First-principles data

At the PET-OMAD-S (machine-learned potential) level, Sn8AuNi [C222] (+4.5% uniaxial deformation along [001], cell otherwise fixed) shows a strain energy of 13.37 meV/atom and a longitudinal stress in uniaxial tension (+) or compression (−) of 3.839 GPa. At the MACE-MPA-0 (machine-learned potential) level, WZ InP shows a G_Hill of 28.24 GPa, a VRH Young's modulus of 74.01 GPa, a single-crystal elastic constant C11 of 105.4 GPa, a single-crystal elastic constant C12 of 55.42 GPa, a single-crystal elastic constant C13 of 37.11 GPa and a single-crystal elastic constant C33 of 115.7 GPa. In experiments on InP (F-43m), the shear modulus is 34 GPa and the Young's modulus is 95 GPa (polycrystal).